crystal  system  theory  remark  result
Al substituting for Sc at the coincidence interface of Al3Sc(111) with Ti(0001)  one antisite atom per 0.87 nm², matched at 1:4 surface cells, rotated by 0°, Ti strained by -1.6% and -1.6%  RPBE  the same calculation in r2SCAN missed its lab check; an idealized interface, with no sites tried inside the Ti; the conductor would break within itself first  Rice–Wang strengthening energy per antisite atom on the Al<sub>3</sub>Sc fracture surface (positive if strengthening, negative if embrittling) 0.70 eV
Si substituting for Mo at the coincidence interface of tetragonal MoSi2(110) with Ti(0001)  one antisite atom per 0.71 nm², matched at 4:9 surface cells, rotated by 0.1°, Ti strained by 2.8% and 2.5%  RPBE  the same calculation in r2SCAN missed its lab check; an idealized interface, with no sites tried inside the Ti; a lower, rearranged form isn't counted; the conductor would break within itself first  Rice–Wang strengthening energy per antisite atom on the MoSi<sub>2</sub> fracture surface (positive if strengthening, negative if embrittling) 0.16 eV
Al substituting for Ir at the coincidence interface of IrAl(110) with Ta-terminated WC-type TaN(0001)  one antisite atom per 1.14 nm², matched at 9:16 surface cells, rotated by 5.9°, TaN strained by -0.4% and -4.2%  RPBE  the same calculation in r2SCAN missed its lab check; an idealized interface, with no sites tried inside the TaN; the conductor would break within itself first  Rice–Wang strengthening energy per antisite atom on the IrAl fracture surface (positive if strengthening, negative if embrittling) -0.97 eV
Ni substituting for Si at the coincidence interface of Si-terminated NiSi2(111) with Ta-terminated WC-type TaN(0001)  one antisite atom per 0.88 nm², matched at 7:12 surface cells, rotated by 10.9°, TaN strained by -1% and -1%  RPBE  the same calculation in r2SCAN missed its lab check; an idealized interface, with no sites tried inside the TaN; the conductor would break within itself first  Rice–Wang strengthening energy per antisite atom on the NiSi<sub>2</sub> fracture surface (positive if strengthening, negative if embrittling) 0.11 eV